Calculated properties

Within DFT-PBEsol, tetragonal Cr2Ru2N (chromium ruthenium nitride) in P4/mmm, No. 123 (remark: doubtful) is found to have an average volume per atom of 11.2 A^3/atom. orthorhombic ZrSnGe2O8 in C222, No. 21 was studied in DFT-PBEsol, where its average volume per atom equals 12.3 A^3/atom.